Task: estimate the r²SCAN+rVV10 result for CrPSeS3 [C2/m].
Answer: elastic constant (C44) 10.3 GPa, elastic constant (C55) 10.1 GPa, elastic constant (C66) 48.6 GPa, elastic constant (C15) 0.4 GPa, elastic constant (C25) 3.8 GPa and elastic constant (C35) -1.5 GPa